{"compound": "zinc-blende carborundum", "system": "Ru(C), neutral charge state", "method": "r²SCAN + T-matrix", "remark": "not checked against measurements", "lowest resonant phonon-scattering frequency (sharp or broad, from the scattering phase shifts) [THz]": 3.4}
{"compound": "cubic diamond (carbon)", "system": "Fe(C), neutral charge state", "method": "PBEsol (partly with r²SCAN force constants) + T-matrix", "remark": "not checked against measurements; from a small supercell, whose images affect the defect strongly", "lowest resonant phonon-scattering frequency (sharp or broad, from the scattering phase shifts) [THz]": 8.4}
{"compound": "diamond cubic elemental silicon", "space_group": "Fd-3m", "system": "Se(Si), neutral charge state", "method": "HSE06 (partly with r²SCAN force constants) + T-matrix", "remark": "not checked against measurements; rough, as its electronic state depends on the k-points; the force constants are rough", "lowest resonant phonon-scattering frequency (sharp or broad, from the scattering phase shifts) [THz]": 3.0}
{"compound": "cassiterite (tin(IV) oxide)", "system": "C(Sn), charge state 0, optimized geometry with off-center C, similar to an interstitial-vacancy complex", "method": "HSE06 (partly with r²SCAN force constants) + T-matrix", "remark": "not checked against measurements", "lowest resonant phonon-scattering frequency (sharp or broad, from the scattering phase shifts) [THz]": 2.9}
{"compound": "IGZO (ZnInGaO4)", "space_group": "R3m", "system": "W(Zn), modeled as ordered, charge state q = +4", "method": "HSE06 (partly with r²SCAN force constants) + T-matrix", "remark": "not checked against measurements; the defect's scattering is probably a little low; a charged defect's resonance can depend on the cell's size; the real, disordered material conducts heat much less well", "lowest resonant phonon-scattering frequency (sharp or broad, from the scattering phase shifts) [THz]": 2.4}
{"compound": "alpha-Ga2O3", "space_group": "R-3c", "system": "vacancy on Ga's site, charge -3", "method": "HSE06 (partly with r²SCAN force constants) + T-matrix", "remark": "not checked against measurements; the defect's scattering is probably a little low; a charged defect's resonance can depend on the cell's size; the change in the bonds probably reaches beyond the atoms calculated; a lower structure may have been missed; this charge state may not be the stable one", "lowest resonant phonon-scattering frequency (sharp or broad, from the scattering phase shifts) [THz]": 3.3}
{"compound": "corundum (aluminum(III) oxide)", "system": "P(O), uncharged, spin magnetic moment 1 μ_B", "method": "PBEsol (partly with r²SCAN force constants) + T-matrix", "remark": "not checked against measurements; leaves out scattering by the defect's spin or reorientation", "lowest resonant phonon-scattering frequency (sharp or broad, from the scattering phase shifts) [THz]": 4.6}
{"compound": "c-boron monophosphide", "system": "Ni(i), neutral charge state", "method": "HSE06 (partly with r²SCAN force constants) + T-matrix", "remark": "not checked against measurements", "lowest resonant phonon-scattering frequency (sharp or broad, from the scattering phase shifts) [THz]": 2.9}